DFT results

Q: What does r2SCAN give for monoclinic Si6CSn2Ge3 (C2, no. 5) (+0.8% biaxial strain in the (001) plane)?
A: The strain energy is 1.492 meV per atom and the average in-plane stress (tensile positive) is 1.426 GPa.

Q: What does LDA give for orthorhombic Y2Ir2In (Immm, no. 71) (-1.5% biaxial strain in the (100) plane)?
A: The electronic DOS in a window of about ±0.2 eV centered on the Fermi energy is 0.656 states/eV per atom, the strain energy is 5.205 meV per atom and the average in-plane stress (tensile positive) is -2.755 GPa.